BaO2 in Pnma was studied in DFT-LDA (remark: doubtful: it includes the strain energy of another functional's geometry), where its ΔE relative to I4/mmm equals 18.54 meV per atom.

Within DFT (PBEsol), Nb2O5 in P2/m, no. 10 is found to have a ΔE relative to I4/mmm of -122.5 meV per atom.

Within TPSS, fluorite-type SiO2 (remark: doubtful: it includes the strain energy of another functional's geometry) is found to have a ΔE relative to I4/mmm of 1212 meV per atom.

hcp Ca in P63/mmc was studied in PET-MAD-S 1.6 (machine-learned potential) (remark: doubtful), where its ΔE relative to I4/mmm equals -0.64 meV per atom.

2-MnP4 was studied in DFT (PBE) (remark: doubtful: it includes the strain energy of another functional's geometry), where its ΔE relative to I4/mmm equals -575.8 meV per atom.

SrO2 in Cmcm, no. 63 was studied in revPBE, where its ΔE relative to I4/mmm equals -8.73 meV per atom.

HgI in F-43m, no. 216 was studied in rSCAN (remark: doubtful: it includes the strain energy of another functional's geometry), where its ΔE relative to I4/mmm equals 371.9 meV per atom.

Within DFT (PBEsol), fcc Sn (remark: doubtful: the k-mesh, or the interpolation on it, may be too coarse) is found to have a ΔE relative to I4/mmm of 18.02 meV per atom.

Pd in Im-3m was studied in EAM (force field), where its ΔE relative to I4/mmm equals 0.00 meV per atom.

Within revPBE+D3(BJ), RbCuO in I4/mmm, no. 139 (started as I4/m) is found to have a ΔE relative to I4/mmm of 0.00 meV per atom.

Mg2SiO4 in P63mc, no. 186 was studied in DFT (PBE), where its ΔE relative to I4/mmm equals 54.35 meV per atom.

dhcp Co was studied in DFT (PBE) (remark: doubtful: it includes the strain energy of another functional's geometry), where its ΔE relative to I4/mmm equals -79.15 meV per atom.

Within PW91, CsAgO in I4/mmm (started as I4/m) is found to have a ΔE relative to I4/mmm of 0.00 meV per atom.

Within rSCAN, HgBr in P63mc (remark: doubtful: it includes the strain energy of another functional's geometry) is found to have a ΔE relative to I4/mmm of 390.4 meV per atom.

Within DFT (r2SCAN), Ta2O5 in Pmmn, no. 59 is found to have a ΔE relative to I4/mmm of -163.6 meV per atom.

Within SevenNet-l3i5 (machine-learned potential), sphalerite-type CuF is found to have a ΔE relative to I4/mmm of 138.2 meV per atom.

VO2(R) (started as rutile) was studied in DFT (PBEsol) (remark: doubtful: it includes the strain energy of another functional's geometry), where its ΔE relative to I4/mmm equals -9.81 meV per atom.

B3 LiCl was studied in r2SCAN+D3(BJ), where its ΔE relative to I4/mmm equals -57.41 meV per atom.